Crystal	Symmetry	Case	Theory	Result
zircon-type ZrSiO4	-	As dopant on a Si site, 1 in every 6 substituted	r2SCAN	net spin magnetic moment per cell 1 μ_B; maximum site-projected spin moment 0.211 μ_B
(10-10) Al1 Ca1 Ga2 Pd4 surface	No. 166	3.7 Å thick layer	r2SCAN	surface energy per unit area 1.26 J/m2
(100) Li1 Na2 P1 Se4 surface	No. 82	10.7 Å thick layer	PBEsol+D3(BJ)	CBM depth below vacuum 3.87 eV
Cd4SSe3	Pmn21	Sb substituting for Se (site 1 of 2), 1 in 12	HSE06	calculated highest occupied to lowest unoccupied eigenvalue gap 0.672 eV; net spin magnetic moment per cell 1 μ_B; maximum site-projected spin moment 0.328 μ_B